Task: estimate the r²SCAN with HSE06 band edges result for As on Zn's site in alpha-BaZn2As2 (Pnma) (site 4c at 0.05 0.25 0.62, in the growth that favours it most).
Answer: formation energy with Fermi level in mid gap 1.60 eV

Task: estimate the r²SCAN result for the (110) surface plane of cubic yttrium boride YB₁₂ (Fm3̄m, cubic) (terminated by half a plane of YB₂ over 5 B).
Answer: tensile surface stress averaged over directions 3.2 N/m

Q: What does r²SCAN with HSE06 band edges give for the point defect V_Ga in monoclinic B1 Ga7 N8 (Cm, monoclinic) (4b (0.34 0.24 0.17), allowed μi giving the lowest defect E_form) (remark: further charges may be stable)?
A: The formation energy with Fermi level at valence band top (charge -3) is 12.02 eV.

Q: What does r²SCAN+rVV10 give for the (0001) surface plane of hexagonal cesium niobium chloride Cs₃Nb₂Cl₉ (P6₃/mmc, hexagonal) (terminated by Cs over 3 Cl, from the bulk band edges)?
A: The ionization energy is 4.23 eV.